## Mn5Mo [C2/m]
r²SCAN results
remark: doubtful
Mn-site bond distance averaged over the first neighbor shell: 2.739 Å